Task: estimate the r2SCAN+rVV10 result for amorphous titanium zirconium oxide (Ti0.71Zr0.29O2) (remark: a learned potential made the glass).
Answer: site-averaged O Born charge -2.60 e, site-averaged Ti Born charge 5.09 e and site-averaged Zr Born charge 5.47 e